Computed values

HISS predicts that Mg on Hf's site in monoclinic HfO2 (P21/c) (net spin 0 μB at charge 0 and 1 μB at charge -1) (remark: one charge is never the lowest (negative U); this method missed its lab check) has a trap level E_t − E_v (-/0) of 2.10 eV and a trap depth E_c − E_t (-/0) of 4.47 eV. dielectric-dependent range-separated hybrid r²SCAN gives silicon ad-atom on a single freestanding sheet of 2H-phase MoS₂ (remark: such values missed their lab check) a trap level E_t − E_v (+/2+) of 0.72 eV, a trap depth E_c − E_t (+/2+) of 2.04 eV, a (+2/+1) transition level referenced to vacuum of -5.94 eV, a trap level E_t − E_v (0/+) of 1.43 eV, a trap depth E_c − E_t (0/+) of 1.33 eV and a (+1/0) transition level referenced to vacuum of -5.23 eV. DFT (r2SCAN) gives the Cl–F complex (Cl_C–Fᵢ) in 4H-SiC (energetically preferred configuration in each charge state) (remark: not checked against measurements) a trap level E_t − E_v (0/+) of 2.01 eV, a pressure coefficient of the (+1/0) transition level relative to the valence band maximum of 4 meV/GPa and a rate of change with pressure of E_C − E_T for the (+1/0) level of -2 meV/GPa. HISS gives Re on Si's site in beta-Si3N4 (P63/m) (net spin 1 μB at charge -2 and 0 μB at charge -3) (remark: one charge is never the lowest (negative U); this method missed its lab check) a trap level E_t − E_v (3-/2-) of 4.32 eV and a trap depth E_c − E_t (3-/2-) of 2.31 eV. HSEsol predicts that Ga on Zn's site next to Zn on Ga's site in InGaZnO4 (P2/m) (with its cations ordered, in its lowest form at each charge) (remark: its two charges lie on unlike sites or axes; not checked against measurements) has a trap level E_t − E_v (0/+) of 0.14 eV, a pressure coefficient of the (+1/0) transition level relative to the valence band maximum of -11 meV/GPa and a rate of change with pressure of E_C − E_T for the (+1/0) level of 34 meV/GPa. PBEsol on r²SCAN geometries gives an extra Ga atom in amorphous sp²-bonded BN (ground-state site in each structural model, averaged over models) (remark: not checked against measurements; the glass is a bond-switching model; this method may prefer other sites; charge or spin leaves the guest in some cells; an electronic state is unsure; a charge between them is left out, as it didn't stay on the guest; inside a band) a trap level E_t − E_v (+/3+) of -0.81 eV.